DFT results

r2SCAN+rVV10 gives the added Fe atom (originally bonded to 4 Fe) carrying 2 Cl and 1 py (py = pyridine) on Fe(110) + adatom (1.44 nm² surface cell) (remark: a state may be metastable) a Bader charge on Fe of 0.73 e, a sum of the Bader charges of the ligands of -2.47 e, an outward displacement Δz of the iron atom of 0.16 angstrom, a bond length from the Fe atom to its nearest bonded surface atom of 2.38 angstrom and a no. of Fe-surface bonds left of 4.